Calculated properties

We ran a mean-field microkinetic model on optB88-vdW//rev-vdW-DF2 (worse than guessing on published processes) on AB-type thermal ALD of Rh on Rh(100) (A = [RhCl(PF3)2]2, B = SiH4) (doses: 10 Pa for 2 s then 100 Pa for 10 s, with 5 s purges) (remark: this model missed its lab check; some by-products' volatility is assumed; unlimited, CVD-like growth from an endless supply of gas, with solid Rh2Si favoured; growth counts as unlimited only by its amount, and may be saturated) and found that its net Rh loading per cycle at T = 200 °C is 31 atoms/nm².